First-principles data

PBEsol on r2SCAN+rVV10 geometries gives an isolated slab with 8 metal-atom layers built from bulk non-polar Pbcn ZrO$_2$ in the (011) orientation (Miller indices referred to a 5.0 × 5.6 × 5.2 Å cell, 3 H$_2$O adsorbed per 38 Å² surface cell on each side) (remark: not checked against measurements; the Pbcn crystal isn't quite a minimum; sensitive to the arrangement of H) an absolute difference in E$_{vac}$ between the top and bottom surfaces of 0.49 eV.
r2SCAN ΔSCF on r2SCAN+rVV10 geometries predicts that a surface O atom (bonded to H and 3 Zn; level with the adsorbate-free surface's top heavy atom) beside the adsorbed product of the step OH* + EtSH → SEt* + H2O on hydroxylated wurtzite ZnO(0001) (5.6 bridging OH/nm²) (0.92 nm⁻² coverage) (remark: its lab check passed, but had no case like this; the slab has an unscreened polarization field; the slab's own field lowers the top's lines by roughly 0.2 eV against the substrate's; the product may have lower forms) has an O 1s core-level binding energy (CLBE, from the surface's pre-adsorption vacuum level, aligned to one measured peak) of 534.49 eV, a ΔE$_B$(O 1s) relative to the substrate line of 1.21 eV and an O 1s CLS in the initial-state approximation, relative to the substrate peak of 0.19 eV.
r2SCAN predicts that an O atom (bonded to 2 In and 1 Zn; 2.81 Å from the defect) at an O vacancy (charge +2; the missing O was bonded to 3 In and 1 Zn; nearest metals In at 2.4 Å, In at 2.6 Å, Zn at 2.8 Å, In at 3.2 Å and Zn at 3.3 Å) in amorphous InGaZnO$_4$ with a low mass density of 5.24 g cm⁻³ (remark: such values missed their lab check; a learned potential made the glass; includes a lasting rearrangement of the glass) has a C_Q(¹⁷O) of 5.07 MHz and an EFG asymmetry parameter η of 0.58.
PBEsol gives interstitial O in the Σ5 (310)[001] symmetric tilt GB of CaF2-structured CoSi$_2$ (1 solute atom per 0.89 nm²) (remark: not checked against measurements) a lowest segregation energy relative to an interstitial site in bulk CoSi$_2$ (negative = favored) of -1.48 eV.